ZrSe2 in R-3m by TASK => theoretical band-gap energy 1.07 eV; vs lab value: ZrSe2 (P-3m1): band gap 1.2 eV
Hf2TeSe5 in Pm by HSE06+D3(BJ) (remark: doubtful) => theoretical band-gap energy 0.67 eV
(010)-oriented YWB4 surface in Pbam, orthorhombic, 11.6 Å thick film by DFT (PBEsol) => theoretical band-gap energy 0.00 eV
(010)-oriented Fe2AgS3 surface in P2_1/c, monoclinic, 9.2 Å thick film by HISS => theoretical band-gap energy 0.00 eV
Mg2CuAl, (0001) film, about 13 Å thick (on the ordered crystal's own axes), with Zn for the outermost Mg by HLE17 => theoretical band-gap energy 0.00 eV
Fe3Co2 in P4/mmm by PBEsol+DMFT => theoretical band-gap energy 0.00 eV
(110)-oriented Ta2Sn surface in I4/mmm, tetragonal, 10.0 Å thick film by DFT (r2SCAN) => theoretical band-gap energy 0.00 eV
(010)-oriented WSi2C3 surface in Imm2, orthorhombic, 9.6 Å thick film by hybrid DFT (HSE06) => theoretical band-gap energy 0.00 eV